DFT results

saddle point for H migration into the Rh(100) surface, the weakest-bound atom of a 15.5 H atoms/nm² adlayer (9 per cell), others kept on the surface, between its most stable site within 2.15 Å below the surface and that 2.15–4.3 Å deep by rev-vdW-DF2 → magnitude of the largest host-atom displacement from all H in the simulation cell 0.14 Å, total strain energy of the substrate in the simulation cell, arising from all its H atoms 0.38 eV
subsurface interstitial F under the Si-terminated hexagonal MoSi2(10-11) surface, the most weakly bound atom of an adsorbed layer of 5.6 F atoms/nm² (4 per cell), with the others left on the surface, most stable site up to 2.15 Å deep by rev-vdW-DF2 (remark: metastable, as a structure with a displaced host atom lies lower) → magnitude of the largest host-atom displacement from all F in the simulation cell 0.66 Å, total strain energy of the substrate in the simulation cell, arising from all its F atoms 3.02 eV